Computed values

Formula, Space group, Case, Theory, Remark, Result
SiO2/4H-SiC stack with (0001) and (000-1) interfaces, -, Si atom (bonded to 1 N at 1.78 Å and 3 C at 1.91 to 1.94 Å; bonded to the added N; 1.3 Å into the 4H-SiC from the interface at the C face (000-1) of 4H-SiC) at a C dangling bond (backed by three Si) with N in place of the C (charge 0; 0.9 Å into the 4H-SiC from the interface at the C face (000-1) of 4H-SiC) in a stack, r2SCAN ΔSCF on HSE06 geometries, atoms' shifts narrowly missed their lab check; one small model of the interface; the frozen core made Si's shifts 12% too large in test molecules, Si 2p core-level shift relative to the mean binding energy inside defect-free 4H-SiC 0.77 eV
Co at the Mo(110)/bilayer graphene coincidence interface, -, "interfacial area of 1.12 nm² per solute, 16:22 surface-cell matching, rotated 6.2°, strains of -0.1% and -2.6% applied to the graphene", r2SCAN+rVV10, "the same calculation in r2SCAN missed its lab check; an idealized interface, with no sites tried inside the graphene", "solute-induced change in the work of separation per solute atom in the Rice-Wang model, solute on the Mo side after fracture (negative = embrittling) 0.08 eV; ΔW_sep per unit area, solute staying with the Mo slab on separation 0.01 J m⁻²"
free-standing (001) slab of antipolar orthorhombic (Pbca) Hf0.5Zr0.5O2 with 6 cation layers, -, "indexed on a 10.0 × 5.2 × 5.1 Å cell, Hf and Zr in alternate planes, bare, doped with 2 N for O and 1 O vacancy per 53 Å² cell, dopants in the second cation layer", r2SCAN+rVV10, not checked against measurements; includes a lasting rearrangement of the host; includes a move of the O vacancy to the surface, mean N–cation coordination number 4; average bond length around nitrogen 2.130 angstrom; average net Bader charge per N atom -1.70 e; shortest N–N distance 3.57 angstrom; shortest N–V_O distance 4.60 angstrom; mean Δ(bond vector) far from dopants 0.08 angstrom
the reaction cyclo[C(CHCH2)CCHCHCH]* → cyclo[C(CHCH2)CCCHCH]* + H* on Al-terminated NiAl(100), -, -, rev-vdW-DF2, not checked against measurements, energy of reaction with all species adsorbed separately -0.04 eV
amorphous InGaZnO_x (In/Ga/Zn molar ratio 4/1/1), -, "In atom (bonded to 5 O; 3.92 Å from the defect) at an O vacancy with one H 4.0 Å away (charge -1; as H on metal; the missing O was bonded to 4 In; the metals nearest to the vacant site are In at 1.7 Å, In at 1.9 Å, In at 2.0 Å, Zn at 3.7 Å and Ga at 3.8 Å)", HSE06 on r2SCAN geometries, "such values missed their lab check, which had only other elements; a learned potential made the glass; metals trap two of the electrons, and in HSE06 such forms are almost never as stable as charge +1", quadrupole coupling constant C_Q of ¹¹⁵In -159 MHz
Nb adatom at a close-packed Pt(100) step, -, -, transition-state theory on r2SCAN+rVV10, "this method missed its lab check on barriers; the adatom is metastable, as it's lower once it enters or rearranges the surface; the program warned about an electronic state; the prefactor is assumed, and may be tenfold off", step-down rate per path via exchange with a step-edge atom at 25 °C 9.2e+08 s⁻¹; step-down rate per path via exchange with a step-edge atom at 100 °C 4.8e+09 s⁻¹; step-down rate per path via exchange with a step-edge atom at 250 °C 3.2e+10 s⁻¹; step-down rate per path via exchange with a step-edge atom at 400 °C 9e+10 s⁻¹
amorphous gallium zinc oxide with an atomic Ga:Zn ratio of 1:2, -, "Ga atom (neighbours O at 1.81, 1.84, 1.89 and 1.96 Å; nearest metal Zn at 2.78 Å; 2.93 Å from the defect) at interstitial H (charge +1; as a hydroxyl; nearest metals Ga at 2.4 Å, Zn at 2.5 Å, Zn at 2.6 Å, Zn at 2.8 Å and Ga at 2.9 Å)", r2SCAN ΔSCF, "not checked against measurements; a learned potential made the glass; includes a lasting rearrangement of the glass; without the cell's charged background, about 0.2 eV higher per unit of positive charge", Ga 2p binding energy relative to the average for gallium in the defect-free film 0.50 eV
initially bare W(110) after adding 14.2 F per nm², -, "one impact of a neutral 25 eV Ar atom, incident along the normal, aimed at a point 0.1 Å from the middle of the widest gap between the top atoms, on a line that passes 1.92 Å from F 1.6 Å above the top and 1.74 Å from F 1.2 Å above the top, slab at 0 K", PBEsol on r2SCAN geometries, "not checked against measurements; one trajectory, not a mean", "post-impact energy of the relaxed slab and all species leaving it, kinetic energy excluded, with respect to the original slab and the isolated projectile 0.50 eV"
a shorted capacitor of polar (Pca21) ZrO2 (001) between Mo(110) electrodes, -, "8 cation planes thick, bcc Mo strained to fit the film, abrupt single-domain model, polarization counted from cubic fluorite, with 1 O removed for each outermost cation at its top interface, at the bottom electrode", RPBE on r2SCAN+rVV10 geometries, the same calculation in r2SCAN+rVV10 missed its lab check; includes any change in the interface's bonding, change in electron Schottky barrier height on polarization reversal (P away from minus toward the electrode) -0.10 eV
a Ge dangling bond (backed by two Si and one Ge) near the interface of SiO2 on relaxed Si0.25Ge0.75(001), -, "0.9 Å into the Si0.25Ge0.75 from interface 1, total charge 0, reaction: Ge-H + H2O → Ge-OH + H2", r2SCAN+rVV10 + transition-state theory with a kT/h prefactor, one path at one site in one model; an end point may not be fully relaxed; the reactants have a lower arrangement; not checked against measurements, "log10 kf (kf in s⁻¹, ZPE-corrected) at 125 °C -8.7; log10 kf (kf in s⁻¹, ZPE-corrected) at 400 °C 0.3"
"aluminum and phosphorus co-doped tetragonal-phase HfO2 (P42/nmc), at 3.12% and 3.12% of cation sites, respectively", -, "cell and ions relaxed to zero stress, single Hf30AlPO64 SQS cell", PBEsol, "the same calculation in r2SCAN+rVV10 missed its lab check; the tetragonal cell is distorted, and is tetragonal only on average", "orientationally averaged static dielectric constant, clamped cell 37.7; smallest principal static relative permittivity, strain-clamped 22.0; intermediate principal static dielectric constant at constant strain 40.4; highest principal static relative permittivity at constant strain 50.6"
dissociation of adsorbed CHCHCHCHC into adsorbed CCHCHCHC and H on the Al/Ru-terminated RuAl(110) surface, -, -, RPBE//rev-vdW-DF2, -, "forward barrier Ea,fwd, referenced to the adsorbed reactant 0.02 eV"
4H-carborundum, -, "defect pair of a N-on-C substitution and an Al-on-Si substitution (NC–AlSi), 4H polytype, charge 0, on the Si site with 4 C at 1.88 to 1.89 Å and the C site with 4 Si at 1.88 to 1.90 Å, atom: C with 3 Si at 1.84 to 1.86 Å and 1 Al at 1.96 Å, 2.0 Å from the defect", PBEsol ΔSCF on r2SCAN geometries, such values missed their lab check, C 1s BE shift referenced to the same crystallographic site in the pristine host -0.57 eV; C 1s core-level binding energy shift relative to the average over C sites in the perfect crystal -0.60 eV
trinickel aluminide, Pm-3m, "V_Al–N complex, N coordinated to 5 Ni, one Ni atom shifted from its own site onto the Al sublattice, vacancy formation energy included, N referenced to N2 gas and removed Al to elemental Al", PBEsol on rescaled r2SCAN geometries, "not checked against measurements; run without spin, though r2SCAN would give the crystal moments", E_sol (no ZPE) 2.82 eV; solution energy E_sol with r²SCAN ZPE 2.86 eV
hydrolysis of the Si–N bond in the silicon nitride cluster model SiF3-N(SiH3)2 by water in aqueous solution, -, "model with 4 extra explicit waters, reacting associatively in pure water", ωB97M-V/SMD//B3LYP-D4, "this method missed its lab check; no saddle was found, so a constrained structure stands in for it", activation free energy from the separated reactants to the first transition state (Si–O bond formation) at 25 °C 31.3 kJ mol⁻¹
baddeleyite-type hafnium dioxide, -, "defect pair of interstitial Cu and a C-on-O substitution (Cu_i–C_O), charge 0, spin 1/2, on the O site with 4 Hf at a mean 2.20 Å, about C1 symmetry, nucleus: C with 1 Cu at 1.87 Å and 4 Hf at 2.20 to 2.33 Å, part of the defect and with the most spin", HSE06, -, A_iso(¹³C) 38.2 MHz; ¹³C anisotropic hyperfine parameter b (A∥ = a + 2b) 53.5 MHz; Voronoi spin population of the atom 0.621 electrons; s contribution to the site's PAW-sphere spin magnetisation 0.016 electrons; p-orbital spin population in the atom's PAW sphere 0.303 electrons
rock salt AlN with Sr on 4.17% of the cation sites and Zr on 4.17% of the cation sites, -, "stress-free, one quasi-random Al44Sr2Zr2N48 cell", r2SCAN+rVV10, -, volume per cation site 17.64 Å^3
reaction Ir(EtCp)(chd)* → Ir(cyclo[C(CHCH3)CHCHCHCH])(chd)* + H* on Ir(111) precovered with 3.7 NH per nm², -, "1.61 nm² cell, chd: 1,3-cyclohexadiene", harmonic transition-state theory on r2SCAN+rVV10//rev-vdW-DF2, "the same calculation in rev-vdW-DF2 missed its lab check on clean surfaces' barriers; the layer has a lower arrangement that the search missed; the search may have missed a lower arrangement of the layer; any barrier to entering the layer is left out; may be too fast, as any rise to the separated fragments isn't counted", decadic logarithm of the reactive sticking coefficient at 300 °C in the absence of blocking by the layer -3.2
amorphous gallium zinc oxide with an atomic Ga:Zn ratio of 5:1, -, "Ga atom (with a share of the trapped electrons; neighbours O at 1.88, 1.95 and 1.97 Å; nearest metal Ga at 2.41 Å; 2.88 Å from the defect) at interstitial H (charge -1; as a hydroxyl; nearest metals Ga at 2.5 Å, Zn at 2.5 Å, Ga at 2.6 Å, Ga at 2.7 Å and Ga at 2.9 Å)", r2SCAN, a learned potential made the glass; metals trap two of the electrons, increase in s-electron count within the atomic sphere relative to the same atom without the defect 0.14
aluminium nitride, -, "defect pair of interstitial H and a Ca-on-Al substitution (H_i–Ca_Al), total spin moment of 1 μB in the +1 charge state and 0 μB in the 0 charge state", HISS + one-dimensional multiphonon theory with HSE06 coupling, "such values missed their lab check badly, and real capture can be far faster", "hole trapping cross-section at 300 K, direct multiphonon mechanism, trap charge 0 before capture 1.3e-14 cm²"
amorphous HfO2 on an amorphous In2O3 substrate, -, In atom (bonded to 5 O at 2.03 to 2.28 Å; 4.2 Å from the defect's centre; 3.1 Å into the amorphous In2O3 from the interface) at an O vacancy with added N (charge +5; 0.4 Å into the amorphous In2O3 from the interface) in a stack, HSE06 ΔSCF, atoms' shifts narrowly missed their lab check; one small model of the interface; includes a wider rearrangement of the stack; an unsure alignment; atoms move off their sites; the passivant doesn't stay bonded at the defect; a lower structure may be missing, In 3d core-level shift relative to the same atom in the defect-free structure 0.54 eV
(101)-oriented alpha-cristobalite SiO2 with 4.9 Q3 Si-OH surface sites per nm², -, "band of the O-H stretch of OH bonded to Hf and Ti (one mode per cell) at the reacting site after the step Hf-O-H* + TiCl4 → Hf-O-TiCl3* + HCl (earlier: HfCl4 binds at O-H and loses Cl as HCl, then H2O replaces the grafted group's Cl with OH, releasing HCl (three times)), 1.6 nm² per periodic cell", r2SCAN+rVV10, the product may have lower forms, "average bond length for the stretching mode 0.963 angstrom; k∥ (Cartesian, interatomic, along the bond) 49.5 eV/Å²"
N diffusion along the coincidence interface of Ru(0001) with O-terminated α-quartz SiO2(0001), -, "periodic interface cell with 13:4 surface cells, 13.9° between the lattices, SiO2 strain -0.9% × -0.9%", r2SCAN, this method missed its lab check; an idealized interface; some host atoms leave their sites in the lowest form, N interstitial migration barrier along [2-1-10] 2.09 eV; N interstitial migration barrier along [01-10] 2.09 eV
c-boron monoarsenide, -, Ag-on-B substitution (AgB), DD-RSH-CAM, -, highest stable charge state 1 e; lower end of the stable charge-state range -2 e
interface diffusion of Zn along the Cu(111)‖3C-SiC(111) coincidence interface (Si-terminated 3C-SiC), -, "periodic interface cell with 13:9 surface cells, 13.9° between the lattices, SiC strain -1.4% × -1.4%", RPBE, the same calculation in r2SCAN missed its lab check; an idealized interface, "Ea along [-101], with any defect formation energy included 1.38 eV; Ea along [1-21], with any defect formation energy included 1.38 eV; change in diffusion activation energy from bulk to boundary (direction of lowest activation energy) -0.26 eV; effective boundary activation energy with segregation, Qgb + E_seg, minus the bulk activation energy (lowest-Q direction) -0.29 eV"
3C-SiC (F-43m) with Mg on 6.25% of the Si sites (3.0×10²¹ cm⁻³), -, "periodic array of neutral dopants, at the undoped r2SCAN lattice, no spin-orbit coupling", HSE06 on r2SCAN geometries, not checked against measurements; a negative gap means that bands overlap; its carriers are neither clearly free nor bound, "calculated doped-supercell band gap (filled to empty bands, sampled k-points) -0.390 eV"
gallium(III) nitride, F-43m, "(111)[11-2] shear loading, all other σij = 0", r2SCAN, -, length of the most stretched Ga–N bond at 0% shear strain 1.950 angstrom; length of the most stretched Ga–N bond at 1.4% shear strain 1.951 angstrom; length of the most stretched Ga–N bond at 3.5% shear strain 1.951 angstrom; length of the most stretched Ga–N bond at 7% shear strain 1.953 angstrom; length of the most stretched Ga–N bond at 10.5% shear strain 1.956 angstrom; length of the most stretched Ga–N bond at 14% shear strain 1.960 angstrom
N2 adsorbed on Ru(0001) precovered with 5.9 CH3 per nm², -, 1.02 nm² cell, rev-vdW-DF2, -, "d_min(N–Ru), adsorbate N to surface Ru 1.94 angstrom; N–N bond length in the adsorbate 1.13 angstrom"
tantalum heminitride, P-3m1, -, r2SCAN, not checked against measurements, "area-normalised bulk conductance in the ballistic limit ([2-1-10] direction, 300 K) 0.703 ×10¹⁵ S/m²"
non-crystalline InGaZnO4 formed by cooling at 3 kelvin per picosecond, -, "Ga atom (neighbours O at 1.87, 1.91, 1.92 and 1.99 Å; H at 1.80 Å; nearest metal Zn at 2.84 Å; 1.8 Å from the defect) at interstitial H (charge -1; as H on metal; nearest metals Ga at 1.8 Å, In at 1.9 Å, Ga at 2.6 Å, In at 2.8 Å and Zn at 3.5 Å)", LAK on r2SCAN geometries, such values missed their lab check; a learned potential made the glass; usually not the lowest form at this charge; includes a lasting rearrangement of the glass, ⁷¹Ga quadrupolar coupling constant C_Q 12.0 MHz; EFG asymmetry parameter η 0.72
elementary step (CH3)2NNH2* → N(CH3)2* + NH2* on Mo(110) at an Cl precoverage of 8.0 nm⁻², -, slab cell with a surface area of 1.12 nm², optB88-vdW//rev-vdW-DF2, "the same calculation in rev-vdW-DF2 missed its lab check on clean surfaces' barriers; the barrier may be too high, as the path starts above the reactants' lowest state; the layer rearranges into a higher form than its reference, and a lower one may exist", "transition-state energy referenced to the vapor-phase reactant 0.32 eV; ΔΔE_TS (covered − clean, each vs. gas phase) 1.83 eV"
NO adsorbed on Rh(111) precovered with 1.3 hfac per nm², -, "1.57 nm² cell, hfac: hexafluoroacetylacetonate", rev-vdW-DF2, this method missed its lab check on clean surfaces; the clean surface's cell may differ in width, adsorption energy difference from the bare surface (positive if weaker) 0.03 eV